Simulation summary

1. Mn4Pd4BiSb3 [P-43m]: TM magnetization M 1.36 μ_B/atom